DFT results

orthorhombic vanadium dioxide [Pnma] by GGA-PBEsol → lattice parameter a 5.870 Å, unit cell dimension b 3.796 Å, cell length c 8.392 Å
monoclinic ordered In0.5Ga0.5Sb [Cm] by GGA-PBEsol → lattice parameter a 6.311 Å, unit cell dimension b 5.724 Å, cell length c 6.266 Å